According to ωB97M-V//r²SCAN+rVV10, the reaction O-Hf(NEt2)3* + H2O + H2O → O-Hf(NEt2)2(OH)* + HNEt2 + H2O (co-reactant's ligand exchange; following O-H* + Hf(NEt2)4 → O-Hf(NEt2)3* + HNEt2; the grafted Hf is bonded to one O and one OH of the surface) on SiO2(101) surface (α-cristobalite) bearing 4.9 OH/nm² as single silanols (1.63 nm² surface cell) (remark: r2SCAN+rVV10 missed its lab check on barriers; a barrierless path may exist; a higher saddle may lie on the way; a lower path may exist; other bonds change too) has a reverse barrier height with respect to the products in their adsorbed state of 1.56 eV and an energetic span δE, max(Ej − Ei) with state j after state i, desorption included of 0.61 eV. According to PBE0-D3(BJ)//ωB97X-D3(BJ), the gas-phase dissociative electron attachment e⁻ + GeCl3(NEtMe) → GeCl3 + NEtMe⁻ (remark: not checked against measurements) has a 0 K thermochemical limit for the reaction of 2.40 eV. At the LAK on r²SCAN geometries level, an O atom (bonded to 4 In; 3.30 Å from the defect) at interstitial H (charge -1; as a hydroxyl; nearest metals In at 2.7 Å, In at 2.8 Å, In at 2.8 Å, In at 2.8 Å and In at 2.9 Å) in amorphous oxide of In and Zn in the atomic ratio 5:1 (remark: such values missed their lab check; a learned potential made the glass; metals trap two of the electrons, and in HSE06 such forms are almost never as stable as charge +1; includes a lasting rearrangement of the glass) shows a ¹⁷O NMR quadrupolar coupling parameter C_Q of 2.72 MHz. According to r²SCAN with a full core hole, an O atom (neighbours Ga at 1.80 Å (which has 4 O), Zn at 1.91 Å (4 O), Zn at 1.95 Å (4 O)) in non-crystalline In–Ga–Zn oxide with [In]:[Ga]:[Zn] = 1:1:2 (defect-free, melt-quenched sample 2, broadened by 1 eV, energy scale aligned to the experimental peak of ZnO) (remark: such values missed their lab check; a learned potential made the glass) has a leading-edge position of the O K-edge XAS at σ_abs = 0.25 Mb of 532.23 eV, a center of gravity of the O K-edge absorption from 528 to 548 eV of 538.56 eV and an O K-edge NEXAFS peak energy (sole peak) of 534.8 eV. At the r²SCAN level, a Si dangling bond (backed by two Si and one O) with added CH3 near the interface of HfO2/SiO2 on Si(001) (0.6 Å deep in Si, interface 1, top SiO2/Si(001) interface) (remark: one site in one model; this method missed its lab check) shows a C–H interatomic distance, q = 0 of 1.094 angstrom, a harmonic C-H stretching-mode wavenumber (q = 0) of 3034 cm^-1, an anharmonic C–H stretch-mode frequency at charge state 0 of 2907 cm^-1, a harmonic C-D bond-stretching wavenumber, charge state q = 0 of 2227 cm^-1 and a ν_anh(C-D), charge 0 of 2159 cm^-1. According to r²SCAN + T-matrix and Boltzmann transport, vanadium substituting for C in 4H-SiC (4H polytype, C k site, charge state +3, off-site V resembling an interstitial-vacancy pair, free-carrier scattering neglected, defect concentration 1×10²⁰ cm⁻³, directionally averaged) (remark: this method missed its lab check on dopants that give free carriers; the defect's scattering is probably a little low) has a phonon thermal conductivity at 200 K of 249 W/(m K), a phonon thermal conductivity at 400 K of 109 W/(m K) and a phonon thermal conductivity at 600 K of 76.0 W/(m K). At the r²SCAN+rVV10 level, the reaction Si-N + H2 → Si-H + H-N of one molecule with one Si-N bond in Si3N4 in non-crystalline form (lowest identified by screening such bonds) (remark: barely checked against measurements; a learned potential made the glass; probably about 0.2 eV too low, to judge by coupled cluster on molecules) shows a transition state energy ETS (referenced to the free gas and pristine glass) of 1.50 eV. At the PBE0-D3(BJ)//ωB97X-D3(BJ) level, the dissociation of gaseous Ir(CO)(NH3) into Ir(CO) and NH3 (remark: not checked against measurements) shows a bond cleavage energy at 0 K of 1.80 eV. At the LDA level, perovskite SrTiO3 with 1 Zr for Ti in 4 formula units ((001) film at 0% biaxial strain, space group P1, pseudocubic axes a ≤ b, single domain at 0 K and fixed strain) (remark: the same calculation in r2SCAN+rVV10 missed its lab check; for one orientation of the dopants; the cell is polar, so this may be a frozen ferroelectric's response; its symmetry isn't settled; r2SCAN+rVV10 missed a lab check of how strain shifts anatase's soft mode; omits the quantum motion that keeps real SrTiO3 non-polar) shows an out-of-plane induced polarization at 1 MV/cm (softer sense) of 7.58 μC cm⁻² and a stored energy density at an out-of-plane field of 1 MV/cm in the softer direction of 4.53 J/cm³. According to PBE0-D3(BJ), the gas-phase reaction PH2(vinyl) → PH + C2H4 (remark: not checked against measurements) has a ΔH_rxn at 298 K of 200.8 kJ/mol and an entropy of reaction, ΔS_rxn (T = 298 K, P = 1 bar) of 134 J/(mol K). At the rev-vdW-DF2 level, the reaction Mo(acac)3(g) + 9/2 O2(g) → Mo(s) + 15 CO(g) + 21/2 H2(g) (acac: acetylacetonate) (remark: this method missed its lab check, putting depositions too far uphill) shows a reaction energy (electronic) of 3.90 eV, a Gibbs free energy of reaction at 200 °C and 1 bar partial pressure of each gas of -12.69 eV, a Gibbs free energy of reaction at 300 °C and 1 bar partial pressure of each gas of -15.55 eV and a Gibbs free energy of reaction at 400 °C and 1 bar partial pressure of each gas of -18.42 eV. At the PBEsol on r²SCAN geometries level, the recoil ejection of SiF3 from the surface of Si0.5Ge0.5(100)-(2×1), with one H on each dimer atom, then modified (H replaced by F: 4.9 per nm²) (recoil group: whole SiF3, direction: outward normal, surface attachment: 1 Si-Ge bond, depth of group's Si below highest atom: 0.89 Å, cell: 1.22 nm², temperature: 0 K) (remark: not checked against measurements) shows a frozen-geometry removal energy E_rem of neutral SiF3 of 2.92 eV.